DFT results

## AgCuSc2O4 [P-6m2]
DFT-PBEsol results
remark: doubtful
directional harmonic mean hole mass ⟨1/mh*⟩⁻¹: 6.257 mₑ